## K2OsO2Br3Cl [Fmm2]
r²SCAN results
remark: doubtful: the cell and its end members may not have kept one structure
alloy formation enthalpy from the I4/mmm parent compounds K2OsO2Cl4 and K2OsO2Br4: 2.876 meV atom⁻¹

## Br2 Cl2 K2 O2 Os1 [Fmmm]
MS0 results
remark: doubtful: the cell and its end members may not have kept one structure
alloy formation enthalpy from the I4/mmm parent compounds K2OsO2Cl4 and K2OsO2Br4: 1.516 meV atom⁻¹